Calculated properties

monoclinic La4N2Te3 in C2/m, No. 12
functional: r²SCAN
density: 6.09 g/cm³
energy above competing phases: 33 meV/atom
cohesive energy: 5.45 eV/atom

orthorhombic Nb2TcRhAs2 in Pmn21, No. 31
functional: r²SCAN
density: 9.57 g/cm³
cohesive energy: 5.61 eV/atom
states at Fermi level: 0.277 per eV per atom